[DFT (PBEsol)] zincblende SnC, Ge-for-C substitution (Ge_C), 1 of 16 replaced: unit cell dimension a = 5.096 Å, average bond length at the dopant site (4 nearest neighbors) = 2.469 Å, volumetric strain based on volume per atom = 3.909 %